compound, space group, expt., theory, remark, intrinsic resistivity at 300 K [micro-ohm cm]
AlB2-type vanadium diboride, P6/mmm, resistivity = 16 μΩ cm, r2SCAN, -, 8.0
AlInAgMg, Cm, -, r2SCAN, -, 8.5
TaMoIrPt, Pmmm, -, r2SCAN, -, 9.0
ordered Hf0.5Zr0.5Ni2Al, P-6m2, -, PBEsol, -, 20.8
Al3CoRu2, P-3m1, -, r2SCAN, -, 8.5
Zn3CuCa2, R-3m, -, PBEsol, -, 15.4
InBaGe, C2/m, -, r2SCAN, doubtful, 69.1
NbAl5, R-3c, -, PBEsol, -, 14.4
ordered Mg0.5Zn0.5Hf0.5Zr0.5, P4mm, -, PBEsol, -, 50.7
BaAuZnGe2, I4mm, -, r2SCAN, -, 29.7
NbTa4CN4, P3m1, -, r2SCAN, -, 23.9
Ga4CuPt, P4/mmm, -, r2SCAN, -, 10.5
Pt, Fm-3m, resistivity = 10.6 μΩ cm (face-centered cubic), PBEsol, -, 7.8
LaZn3Si, P4mm, -, PBEsol, -, 26.0
RuCuAl6, Cmmm, -, PBEsol, -, 15.7
TaV2W3C3, P3m1, -, r2SCAN, -, 17.4
ordered TaW0.5Mo0.5, P4mm, -, PBEsol, -, 5.1
TiW3C4, Pmm2, -, PBEsol, -, 55.1
Ga2Nb3HfN2, P3m1, -, r2SCAN, -, 54.9
ordered AuIn0.5Al1.5, P-4m2, -, r2SCAN, -, 7.0
AlMoB MAB phase, -, "resistivity = 34.4 μΩ cm (ceramic, hot-pressed, up to 96.7% dense)", r2SCAN, -, 21.2
W2VNb, F-43m, -, PBEsol, -, 6.3
NbTi2ZrGe2, P4mm, -, PBEsol, -, 34.9
YTiB4, Immm, -, PBEsol, -, 10.7